Computed values

Formula  Case  Method  Na migration energy Em (vacancy mechanism) [eV]
t-sodium thiophosphate  ion: Na, by: vacancy, directions: 1  r²SCAN (on a learned potential's structures, which DFT didn't relax again where its forces were small, with any size correction from that potential's own relaxations)  0.02